1. AlNiP [P63/mmc]: SevenNet-l3i5 (machine-learned potential) volume 13.3 Å³/atom